Simulation summary

crystal	symmetry	system	theory	remark	result
H loss from Ta(NH)Cl3* to give TaNCl3* and H* on the N-terminated (10-11) facet of epsilon-TaN	-	-	r2SCAN+rVV10//rev-vdW-DF2	this method puts whole depositions too far uphill	reaction energy E_rxn, non-interacting separate adsorbates -1.00 eV
amorphous InGaZnO4	-	O atom (bonded to 2 Ga and 1 Zn; 3.65 Å from the defect) at interstitial H (charge +1; as a hydroxyl; nearest metals Zn at 2.3 Å, Ga at 2.5 Å, Zn at 2.6 Å, Ga at 2.7 Å and Zn at 3.4 Å)	HSE06 on r2SCAN geometries	such values missed their lab check; a learned potential made the glass	NQCC C_Q for ¹⁷O 5.05 MHz
aqueous cleavage of the Si-N bond of SiCl(OH)2-NHSiH3 (a cluster model of nitride with leftover Cl) by water	-	3 further explicit waters, in pure water, associative path	LC-ωPBE-D3(BJ)/SMD//B3LYP-D4	this method missed its lab check; the change with temperature is unreliable; ωB97M-V's Si-N barriers are far below those from measured etch rates	log10(k_Eyring/s⁻¹) per bond at 80 °C in pure water 2.5; log10(k_Eyring/s⁻¹) per bond at 160 °C in pure water 2.7
the gas-phase dissociative electron attachment e⁻ + SiF3(OSiH3) → SiF2(OSiH3) + F⁻	-	-	CCSD(T)//ωB97X-D3(BJ)	not checked against measurements	thermochemical threshold at 0 K 3.77 eV
AlN(0001) with 3/4 ML NH2 and 1/4 ML NH3 on the top-layer Al atoms	-	reaction N-H* + MoCp2H2 → N-MoH2(C5H5)* + CpH (MoCp2H2 = bis(cyclopentadienyl)dihydridomolybdenum), 1.00 nm² cell	r2SCAN+rVV10	the polar slab has an unscreened field	dTS(H–C) of the bond formed in the reaction 1.12 Å; dTS(Mo–N) of the bond formed in the reaction 3.47 Å; dTS(N–H) of the bond cleaved in the reaction 2.80 Å; Mo-C interatomic distance at the TS geometry (min. of 5 bonds broken in the reaction) 2.27 Å; longest of the 5 scissile Mo–C bond lengths in the TS geometry 2.48 Å; lower limit of the transition-state imaginary frequency 120 cm⁻¹
cleavage by aqueous HF of the Ti–N bond in a Ti(OH)3-NHTi(OH)3 cluster modeling the oxidized surface of titanium nitride	-	3 further explicit waters, etchant at 1 mol/L, a path on which the metal first binds the new group	ωB97M-V/C-PCM//B3LYP-D4	this method missed its lab check; the metal has fewer neighbors than in many solids, so may react far more easily than its film; the metal may hold too few waters; ωB97M-V's barriers on metals are below measured ones; forms with a further bridge, which can be much lower, were left out	maximum Gibbs energy rise from the reactants or any minimum to a later transition state at 25 °C 13.2 kJ/mol; log₁₀(k_TST/s⁻¹) per bond (25 °C, [etchant] = 1 M) 10.5
reaction Ru(EtCp)2* → Ru(EtCp)* + (EtCp)* on Ru(0001) precovered with 3.8 NH per nm²	-	1.59 nm² cell	harmonic transition-state theory on RPBE//rev-vdW-DF2	a lower path, on which other bonds change too, may exist; the path may rise further; only an estimate, as no saddle converged; may be too fast, as any rise to the separated fragments isn't counted	log10 of the reactive sticking coefficient at 300 °C, neglecting site blocking by the layer -32.8
atomic Cl adsorbed on Si/Ti-terminated C54-TiSi2(131) (axes a < b < c)	-	-	detailed balance with unit sticking on optB88-vdW//rev-vdW-DF2	the same calculation in rev-vdW-DF2 missed its lab check on binding energies	log10 k_des (s⁻¹) at 200 °C -31.5; log10 k_des (s⁻¹) at 300 °C -23.6; log10 k_des (s⁻¹) at 400 °C -18.1
(0001)-oriented α-Al2O3 with a hydroxylated surface, 15.3 bridge-bonded OH per nm²	-	reaction O-AlMe2* + O3 → O-AlMe(CH2-OOOH)* (oxidant's insertion; following O-H* + AlMe3 → O-AlMe2* + CH4; the grafted Al is bonded to one O and one OH of the surface), 1.37 nm² cell	RPBE//r2SCAN+rVV10	not checked against measurements; other bonds change too	reaction energy relative to the separated reactants -1.56 eV
product complex of the gas-phase protolysis Rh(cod)Cp + N2H4 → Rh(NH2NH)(cod) + CpH	-	singlet; cod: 1,5-cyclooctadiene	ωB97X-D3(BJ)	-	ΔS with respect to the free reactants at 298 K and 1 bar -188.1 J/(mol K); sum of Hirshfeld charges on the atoms of the first reactant 0.01 e
single Ti adatom at a close-packed step on the Mo(110) surface	-	-	transition-state theory on r2SCAN+rVV10	this method missed its lab check on barriers; the slab's magnetism may be an artefact	hop frequency per pathway on the terrace at 25 °C 860000 s⁻¹; hop frequency per pathway on the terrace at 100 °C 1.8e+07 s⁻¹; hop frequency per pathway on the terrace at 250 °C 5.7e+08 s⁻¹; hop frequency per pathway on the terrace at 400 °C 3.9e+09 s⁻¹
amorphous SiO2 with 4.1 OH per nm²	-	tricarbonyl(2,3-dimethylbutadiene)ruthenium adsorbed on a full inhibitor layer of trimethoxy(propyl)silane (bound by Si(nPr)(OMe)3 + H* → SiC5H13O2* + CH4O; 2.8 per nm²), 1.45 nm² cell	rev-vdW-DF2//r2SCAN+rVV10	not checked against measurements; one patch of a glass that a learned potential made; the slab has a lower form	molecular adsorption energy (negative if bound) -0.55 eV
tetragonal (P42/nmc) Hf0.5Zr0.5O2 with Sc on 12.5% of the cation sites and Ta on 12.5% of the cation sites	-	stress-free, one quasi-random Hf12Zr12Sc4Ta4O64 cell	r2SCAN+rVV10	not checked against measurements	average ion-clamped dielectric constant ε∞ 4.96
the aqueous cleavage of the B-O bond of [B(OH)F2-OSiH3]⁻ (a cluster model of borosilicate glass) by water (helped by H3PO4)	-	3 further explicit waters, etchant at 1 mol/L, dissociative path	r2SCAN-D4/SMD//B3LYP-D4	this method missed its lab check; no saddle was found, so a constrained structure stands in for it; in ωB97M-V/SMD it lies below a neighboring minimum, so is no barrier from that side	G_rel(TS2) at 25 °C (B–O bond making, isolated reactants = 0) 45.3 kJ/mol
Si3N4 (amorphous, 4.3 F and 4.3 NH per nm² of surface)	-	reaction F* + Hf(NMe2)4 → NMe2* + HfF(NMe2)3 (Hf(NMe2)4 = tetrakis(dimethylamido)hafnium), 1.16 nm² cell	rev-vdW-DF2//r2SCAN+rVV10	r2SCAN+rVV10 missed its lab check on barriers; its edge-sharing tetrahedra may be unusually reactive; one patch of a glass that a learned potential made; the slab has a lower form	ΔE‡ (from the adsorbed state) 1.02 eV; TS energy relative to separated reactants -0.16 eV
rutile TiO2	P42/mnm	C on O's site, with the pure elements as reservoirs	HSE	an unsure finite-size correction; not checked against measurements	defect formation enthalpy with the Fermi energy at midgap -0.42 eV; lowest-formation-energy charge state at midgap 6 e; E_f(q = +6, EF = E_VBM) -10.64 eV